Task: estimate the DFT (PBEsol) result for trigonal C₄SiTi₂W (P3m1, #156).
Answer: bulk modulus 200 GPa

Q: What does Stillinger-Weber (force field) give for trigonal S₂SeZn₃ (P3m1, #156) (+3% isotropic strain within the (0001) plane)?
A: The volume is 22 Å³/atom.

Task: estimate the HSE06+D3(BJ) result for trigonal NbS₂Se₂Sn (P3̄m1, #164) (+2.4% biaxial strain parallel to (0001), zero out-of-plane strain) (remark: without LO-TO splitting).
Answer: highest zone-center phonon 366 cm-1

Q: What does DFT-LDA give for Cs2NaNbSe4 (I-42m)?
A: The elastic constant C13 is 6.17 GPa, the elastic constant C33 is 48.39 GPa, the elastic constant C44 is 2.70 GPa and the Poisson's ratio (Hill average) is 0.357.